crystal; case; method; remark; initial-state O 1s binding-energy shift (relative to its element's mean in the defect-free film) [eV]; initial-state O 1s binding-energy shift (relative to the same atom without the defect) [eV]
InGaZnO4 with an amorphous structure; "O atom (bonded to 3 In; 3.16 Å from the defect) at an O vacancy (charge +2; the missing O was bonded to 3 In and 1 Ga; nearest metals Ga at 2.2 Å, In at 2.2 Å, In at 2.3 Å, In at 2.6 Å and Ga at 3.4 Å)"; r2SCAN; "not checked against measurements; a learned potential made the glass; without the cell's charged background, about 0.2 eV higher per unit of positive charge; with the core hole its sign may differ"; -0.28; 0.28